NbSi2 in P6222, Ir migration by the interstitial mechanism / optB86b-vdW on r²SCAN geometries (remark: not checked against measurements) / E_m along [100] 1.81 eV / migration barrier in all three dimensions 2.24 eV / dissolution energy of Ir at the rate-limiting saddle point (reference: bulk iridium) 4.02 eV
clean (100)-oriented MgO surface, Al atom (bonded to 3 C, and to O of the surface) of intact adsorbed AlEt3, adsorbed at a surface density of 0.71 × 10¹⁴ per cm² / HSE06 ΔSCF on r²SCAN+rVV10 geometries (remark: not checked against measurements) / Al 2p3/2 binding energy shift with respect to Al bound to 3 C in gas-phase triethylaluminum -2.38 eV
V2AlC in P63/mmc, Ca on V's site / PBEsol on r²SCAN geometries (remark: not checked against measurements) / dissolution energy of Ca with elemental bulk Ca and V as reference states 3.49 eV
pristine Co(0001), ordered monolayer of the phosphonic acid C12H27O3P (R-PO(OH)2 → RPO3H* + ½ H2, R = dodecyl), molecular coverage 4.76 nm⁻², 1 per periodic cell / rev-vdW-DF2 (remark: this kind of calculation missed its lab check; such tilts were far too large) / angle between the chain axis and the surface normal 20 degrees